3C-SiC, substitutional O on the C site, q = +2, n_def = 1 × 10²⁰ cm⁻³, no scattering by free carriers by HSE06 (partly with r²SCAN force constants) + T-matrix and Boltzmann transport (remark: the same calculation in r2SCAN missed its lab check on dopants that give free carriers; the defect's scattering is probably a little low; may not be converged in the phonon mesh) => lattice thermal conductivity at 200 K 457 W/(m K), lattice thermal conductivity at 400 K 232 W/(m K), lattice thermal conductivity at 600 K 160 W/(m K)